{"formula": "ordered Mg₀.₇₅Cd₀.₂₅Sb", "sg": "P2₁", "case": "temperature: 300, bands: hse06, carriers: electrons, doping: 19", "xc": "AMSET without the carriers' screening of phonons (r2SCAN's bands fitted to HSE06's, without spin-orbit coupling)", "n-type Seebeck coefficient S (10¹⁹ cm⁻³, 300 K, AMSET) [uV/K]": -284, "maximum n-type power factor at room temperature (AMSET) [μW/(cm K²)]": 37.2, "maximum n-type power factor along the best axis at room temperature (AMSET) [μW/(cm K²)]": 48.1, "ratio of the maximum n-type power factor along the best axis to the worst-axis power factor at the same carrier concentration (AMSET, 300 K)": 2.1, "maximum n-type thermoelectric figure of merit at room temperature for an assumed κ_L": 0.63}
{"formula": "SrGeO3", "sg": "Pm-3m", "case": "temperature: 300, bands: hse06, carriers: electrons, doping: 19", "xc": "AMSET (r2SCAN's bands fitted to HSE06's, with spin-orbit coupling)", "n-type Seebeck coefficient S (10¹⁹ cm⁻³, 300 K, AMSET) [uV/K]": -84, "maximum n-type power factor at room temperature (AMSET) [μW/(cm K²)]": 3.6, "maximum n-type power factor along the best axis at room temperature (AMSET) [μW/(cm K²)]": 3.6, "ratio of the maximum n-type power factor along the best axis to the worst-axis power factor at the same carrier concentration (AMSET, 300 K)": 1.0, "maximum n-type thermoelectric figure of merit at room temperature for an assumed κ_L": 0.10}
{"formula": "AlGeO₂N", "sg": "Cc", "case": "temperature: 300, bands: hse06, carriers: electrons, doping: 19", "xc": "AMSET (r2SCAN's bands fitted to HSE06's, with spin-orbit coupling)", "n-type Seebeck coefficient S (10¹⁹ cm⁻³, 300 K, AMSET) [uV/K]": -140, "maximum n-type power factor at room temperature (AMSET) [μW/(cm K²)]": 3.8, "maximum n-type power factor along the best axis at room temperature (AMSET) [μW/(cm K²)]": 4.5, "ratio of the maximum n-type power factor along the best axis to the worst-axis power factor at the same carrier concentration (AMSET, 300 K)": 1.4, "maximum n-type thermoelectric figure of merit at room temperature for an assumed κ_L": 0.10}
{"formula": "InGeAsSe", "sg": "R3m", "case": "temperature: 300, bands: hse06, carriers: electrons, doping: 19", "xc": "AMSET without the carriers' screening of phonons (r2SCAN's bands fitted to HSE06's, with spin-orbit coupling)", "n-type Seebeck coefficient S (10¹⁹ cm⁻³, 300 K, AMSET) [uV/K]": -236, "maximum n-type power factor at room temperature (AMSET) [μW/(cm K²)]": 22.0, "maximum n-type power factor along the best axis at room temperature (AMSET) [μW/(cm K²)]": 22.6, "ratio of the maximum n-type power factor along the best axis to the worst-axis power factor at the same carrier concentration (AMSET, 300 K)": 1.0, "maximum n-type thermoelectric figure of merit at room temperature for an assumed κ_L": 0.50}
{"formula": "marcasite-type OsSb₂", "case": "temperature: 300, bands: hse06, carriers: electrons, doping: 19", "xc": "AMSET without the carriers' screening of phonons (r2SCAN's bands fitted to HSE06's, with spin-orbit coupling)", "n-type Seebeck coefficient S (10¹⁹ cm⁻³, 300 K, AMSET) [uV/K]": -292, "maximum n-type power factor at room temperature (AMSET) [μW/(cm K²)]": 16.0, "maximum n-type power factor along the best axis at room temperature (AMSET) [μW/(cm K²)]": 21.2, "ratio of the maximum n-type power factor along the best axis to the worst-axis power factor at the same carrier concentration (AMSET, 300 K)": 2.5, "maximum n-type thermoelectric figure of merit at room temperature for an assumed κ_L": 0.34}
{"formula": "GaO", "sg": "Pbca", "case": "temperature: 300, bands: hse06, carriers: electrons, doping: 19", "xc": "AMSET (r2SCAN's bands fitted to HSE06's, with spin-orbit coupling)", "n-type Seebeck coefficient S (10¹⁹ cm⁻³, 300 K, AMSET) [uV/K]": -139, "maximum n-type power factor at room temperature (AMSET) [μW/(cm K²)]": 3.9, "maximum n-type power factor along the best axis at room temperature (AMSET) [μW/(cm K²)]": 5.8, "ratio of the maximum n-type power factor along the best axis to the worst-axis power factor at the same carrier concentration (AMSET, 300 K)": 1.9, "maximum n-type thermoelectric figure of merit at room temperature for an assumed κ_L": 0.10}
{"formula": "Li₂SrZr₂N₄", "sg": "R3̄m", "case": "temperature: 300, bands: hse06, carriers: electrons, doping: 19", "xc": "AMSET without the carriers' screening of phonons (r2SCAN's bands fitted to HSE06's, with spin-orbit coupling)", "n-type Seebeck coefficient S (10¹⁹ cm⁻³, 300 K, AMSET) [uV/K]": -271, "maximum n-type power factor at room temperature (AMSET) [μW/(cm K²)]": 13.3, "maximum n-type power factor along the best axis at room temperature (AMSET) [μW/(cm K²)]": 16.9, "ratio of the maximum n-type power factor along the best axis to the worst-axis power factor at the same carrier concentration (AMSET, 300 K)": 2.8, "maximum n-type thermoelectric figure of merit at room temperature for an assumed κ_L": 0.37}
{"formula": "GaGeAsTe", "sg": "R3m", "case": "temperature: 300, bands: hse06, carriers: electrons, doping: 19", "xc": "AMSET without the carriers' screening of phonons (r2SCAN's bands fitted to HSE06's, with spin-orbit coupling)", "n-type Seebeck coefficient S (10¹⁹ cm⁻³, 300 K, AMSET) [uV/K]": -171, "maximum n-type power factor at room temperature (AMSET) [μW/(cm K²)]": 38.3, "maximum n-type power factor along the best axis at room temperature (AMSET) [μW/(cm K²)]": 44.1, "ratio of the maximum n-type power factor along the best axis to the worst-axis power factor at the same carrier concentration (AMSET, 300 K)": 1.7, "maximum n-type thermoelectric figure of merit at room temperature for an assumed κ_L": 0.44}
{"formula": "alpha-TiNBr", "sg": "Pmmn", "case": "temperature: 300, bands: hse06, carriers: electrons, doping: 19", "xc": "AMSET (r2SCAN's bands fitted to HSE06's, without spin-orbit coupling)", "n-type Seebeck coefficient S (10¹⁹ cm⁻³, 300 K, AMSET) [uV/K]": -257, "maximum n-type power factor at room temperature (AMSET) [μW/(cm K²)]": 12.5, "maximum n-type power factor along the best axis at room temperature (AMSET) [μW/(cm K²)]": 22.0, "ratio of the maximum n-type power factor along the best axis to the worst-axis power factor at the same carrier concentration (AMSET, 300 K)": 1000, "maximum n-type thermoelectric figure of merit at room temperature for an assumed κ_L": 0.35}
{"formula": "Ti₃Co₂Cu₂Sb₄", "sg": "P4̄m2", "case": "temperature: 300, bands: hse06, carriers: electrons, doping: 19", "xc": "AMSET without the carriers' screening of phonons (r2SCAN's bands fitted to HSE06's, with spin-orbit coupling)", "n-type Seebeck coefficient S (10¹⁹ cm⁻³, 300 K, AMSET) [uV/K]": -377}
{"formula": "monoclinic Ga₂S₃", "case": "temperature: 300, bands: hse06, carriers: electrons, doping: 19", "xc": "AMSET (r2SCAN's bands fitted to HSE06's, with spin-orbit coupling)", "n-type Seebeck coefficient S (10¹⁹ cm⁻³, 300 K, AMSET) [uV/K]": -153, "maximum n-type power factor at room temperature (AMSET) [μW/(cm K²)]": 4.7, "maximum n-type power factor along the best axis at room temperature (AMSET) [μW/(cm K²)]": 6.0, "ratio of the maximum n-type power factor along the best axis to the worst-axis power factor at the same carrier concentration (AMSET, 300 K)": 1.5, "maximum n-type thermoelectric figure of merit at room temperature for an assumed κ_L": 0.12}
{"formula": "beta-Be₃N₂", "case": "temperature: 300, bands: hse06, carriers: electrons, doping: 19", "xc": "AMSET without the carriers' screening of phonons (r2SCAN's bands fitted to HSE06's, with spin-orbit coupling)", "n-type Seebeck coefficient S (10¹⁹ cm⁻³, 300 K, AMSET) [uV/K]": -228, "maximum n-type power factor at room temperature (AMSET) [μW/(cm K²)]": 18.6, "maximum n-type power factor along the best axis at room temperature (AMSET) [μW/(cm K²)]": 26.1, "ratio of the maximum n-type power factor along the best axis to the worst-axis power factor at the same carrier concentration (AMSET, 300 K)": 1.8, "maximum n-type thermoelectric figure of merit at room temperature for an assumed κ_L": 0.52}
{"formula": "SrZn₂Sb₂", "sg": "Pnma", "case": "temperature: 300, bands: hse06, carriers: electrons, doping: 19", "xc": "AMSET without the carriers' screening of phonons (r2SCAN's bands fitted to HSE06's, with spin-orbit coupling)", "n-type Seebeck coefficient S (10¹⁹ cm⁻³, 300 K, AMSET) [uV/K]": -276, "maximum n-type power factor at room temperature (AMSET) [μW/(cm K²)]": 26.5, "maximum n-type power factor along the best axis at room temperature (AMSET) [μW/(cm K²)]": 42.4, "ratio of the maximum n-type power factor along the best axis to the worst-axis power factor at the same carrier concentration (AMSET, 300 K)": 2.6, "maximum n-type thermoelectric figure of merit at room temperature for an assumed κ_L": 0.50}
{"formula": "Mg5ZnSb2As2", "sg": "P3m1", "case": "temperature: 300, bands: hse06, carriers: electrons, doping: 19", "xc": "AMSET without the carriers' screening of phonons (r2SCAN's bands fitted to HSE06's, with spin-orbit coupling)", "n-type Seebeck coefficient S (10¹⁹ cm⁻³, 300 K, AMSET) [uV/K]": -248, "maximum n-type power factor at room temperature (AMSET) [μW/(cm K²)]": 16.2, "maximum n-type power factor along the best axis at room temperature (AMSET) [μW/(cm K²)]": 19.3, "ratio of the maximum n-type power factor along the best axis to the worst-axis power factor at the same carrier concentration (AMSET, 300 K)": 2.0, "maximum n-type thermoelectric figure of merit at room temperature for an assumed κ_L": 0.37}
{"formula": "ordered In₀.₅Ga₁.₅O₃", "sg": "R3̄", "case": "temperature: 300, bands: hse06, carriers: electrons, doping: 19", "xc": "AMSET (r2SCAN's bands fitted to HSE06's, with spin-orbit coupling)", "n-type Seebeck coefficient S (10¹⁹ cm⁻³, 300 K, AMSET) [uV/K]": -105, "maximum n-type power factor at room temperature (AMSET) [μW/(cm K²)]": 3.9, "maximum n-type power factor along the best axis at room temperature (AMSET) [μW/(cm K²)]": 3.9, "ratio of the maximum n-type power factor along the best axis to the worst-axis power factor at the same carrier concentration (AMSET, 300 K)": 1.0, "maximum n-type thermoelectric figure of merit at room temperature for an assumed κ_L": 0.11}
{"formula": "NaCu₇Ti₂Se₈", "sg": "P4̄m2", "case": "temperature: 300, bands: hse06, carriers: electrons, doping: 19", "xc": "AMSET without the carriers' screening of phonons (r2SCAN's bands fitted to HSE06's, with spin-orbit coupling)", "n-type Seebeck coefficient S (10¹⁹ cm⁻³, 300 K, AMSET) [uV/K]": -507, "maximum n-type power factor at room temperature (AMSET) [μW/(cm K²)]": 14.5, "maximum n-type power factor along the best axis at room temperature (AMSET) [μW/(cm K²)]": 16.1, "ratio of the maximum n-type power factor along the best axis to the worst-axis power factor at the same carrier concentration (AMSET, 300 K)": 1.2, "maximum n-type thermoelectric figure of merit at room temperature for an assumed κ_L": 0.35}
{"formula": "Cu6HgTi2Se8", "sg": "P-4m2", "case": "temperature: 300, bands: hse06, carriers: electrons, doping: 19", "xc": "AMSET without the carriers' screening of phonons (r2SCAN's bands fitted to HSE06's, with spin-orbit coupling)", "n-type Seebeck coefficient S (10¹⁹ cm⁻³, 300 K, AMSET) [uV/K]": -518, "maximum n-type power factor at room temperature (AMSET) [μW/(cm K²)]": 0.3, "maximum n-type power factor along the best axis at room temperature (AMSET) [μW/(cm K²)]": 0.6, "ratio of the maximum n-type power factor along the best axis to the worst-axis power factor at the same carrier concentration (AMSET, 300 K)": 3.7, "maximum n-type thermoelectric figure of merit at room temperature for an assumed κ_L": 0.01}
{"formula": "ZnInGaSnO₆", "sg": "R3", "case": "temperature: 300, bands: hse06, carriers: electrons, doping: 19", "xc": "AMSET (r2SCAN's bands fitted to HSE06's, with spin-orbit coupling)", "n-type Seebeck coefficient S (10¹⁹ cm⁻³, 300 K, AMSET) [uV/K]": -103, "maximum n-type power factor at room temperature (AMSET) [μW/(cm K²)]": 3.5, "maximum n-type power factor along the best axis at room temperature (AMSET) [μW/(cm K²)]": 3.5, "ratio of the maximum n-type power factor along the best axis to the worst-axis power factor at the same carrier concentration (AMSET, 300 K)": 1.1, "maximum n-type thermoelectric figure of merit at room temperature for an assumed κ_L": 0.10}
{"formula": "CuZnAuSiTe₄", "sg": "I4̄", "case": "temperature: 300, bands: hse06, carriers: electrons, doping: 19", "xc": "AMSET without the carriers' screening of phonons (r2SCAN's bands fitted to HSE06's, with spin-orbit coupling)", "n-type Seebeck coefficient S (10¹⁹ cm⁻³, 300 K, AMSET) [uV/K]": -140, "maximum n-type power factor at room temperature (AMSET) [μW/(cm K²)]": 11.3, "maximum n-type power factor along the best axis at room temperature (AMSET) [μW/(cm K²)]": 12.8, "ratio of the maximum n-type power factor along the best axis to the worst-axis power factor at the same carrier concentration (AMSET, 300 K)": 1.5, "maximum n-type thermoelectric figure of merit at room temperature for an assumed κ_L": 0.23}
{"formula": "HgTe₆", "sg": "C2", "case": "temperature: 300, bands: hse06, carriers: electrons, doping: 19", "xc": "AMSET without the carriers' screening of phonons (r2SCAN's bands fitted to HSE06's, with spin-orbit coupling)", "n-type Seebeck coefficient S (10¹⁹ cm⁻³, 300 K, AMSET) [uV/K]": -329, "maximum n-type power factor at room temperature (AMSET) [μW/(cm K²)]": 41.9, "maximum n-type power factor along the best axis at room temperature (AMSET) [μW/(cm K²)]": 72.6, "ratio of the maximum n-type power factor along the best axis to the worst-axis power factor at the same carrier concentration (AMSET, 300 K)": 3.6, "maximum n-type thermoelectric figure of merit at room temperature for an assumed κ_L": 0.64}
{"formula": "Rb2CuScCl6", "sg": "Fm-3m", "case": "temperature: 300, bands: hse06, carriers: electrons, doping: 19", "xc": "AMSET without the carriers' screening of phonons (r2SCAN's bands fitted to HSE06's, with spin-orbit coupling)", "n-type Seebeck coefficient S (10¹⁹ cm⁻³, 300 K, AMSET) [uV/K]": -577, "maximum n-type power factor at room temperature (AMSET) [μW/(cm K²)]": 1.2, "maximum n-type power factor along the best axis at room temperature (AMSET) [μW/(cm K²)]": 1.2, "ratio of the maximum n-type power factor along the best axis to the worst-axis power factor at the same carrier concentration (AMSET, 300 K)": 1.0, "maximum n-type thermoelectric figure of merit at room temperature for an assumed κ_L": 0.04}
{"formula": "Bi4Te5S", "sg": "R-3m", "case": "temperature: 300, bands: hse06, carriers: electrons, doping: 19", "xc": "AMSET without the carriers' screening of phonons (r2SCAN's bands fitted to HSE06's, with spin-orbit coupling)", "n-type Seebeck coefficient S (10¹⁹ cm⁻³, 300 K, AMSET) [uV/K]": -155, "maximum n-type power factor along the best axis at room temperature (AMSET) [μW/(cm K²)]": 8.5, "ratio of the maximum n-type power factor along the best axis to the worst-axis power factor at the same carrier concentration (AMSET, 300 K)": 23.1}
{"formula": "CdGeO₃ perovskite", "case": "temperature: 300, bands: hse06, carriers: electrons, doping: 19", "xc": "AMSET (r2SCAN's bands fitted to HSE06's, with spin-orbit coupling)", "n-type Seebeck coefficient S (10¹⁹ cm⁻³, 300 K, AMSET) [uV/K]": -97, "maximum n-type power factor at room temperature (AMSET) [μW/(cm K²)]": 3.4, "maximum n-type power factor along the best axis at room temperature (AMSET) [μW/(cm K²)]": 3.4, "ratio of the maximum n-type power factor along the best axis to the worst-axis power factor at the same carrier concentration (AMSET, 300 K)": 1.0, "maximum n-type thermoelectric figure of merit at room temperature for an assumed κ_L": 0.10}
{"formula": "Ba2CuBi", "sg": "Fm-3m", "case": "temperature: 300, bands: hse06, carriers: electrons, doping: 19", "xc": "AMSET without the carriers' screening of phonons (r2SCAN's bands fitted to HSE06's, with spin-orbit coupling)", "n-type Seebeck coefficient S (10¹⁹ cm⁻³, 300 K, AMSET) [uV/K]": -284, "maximum n-type power factor at room temperature (AMSET) [μW/(cm K²)]": 70.1, "maximum n-type power factor along the best axis at room temperature (AMSET) [μW/(cm K²)]": 70.1, "ratio of the maximum n-type power factor along the best axis to the worst-axis power factor at the same carrier concentration (AMSET, 300 K)": 1.0, "maximum n-type thermoelectric figure of merit at room temperature for an assumed κ_L": 1.10}